Simulation summary

crystal & space group & system & functional & defect formation energy [eV] \\
\hline
ordered BaGe$_{0.5}$Si$_{0.5}$ & Amm2, no. 38 & neutral missing Ba atom (next to 8 Ba, 4 Ge and 3 Si), 28-atom cell, from the pure elements & PET-MAD-S 1.6 (machine-learned potential) & 2.14 \\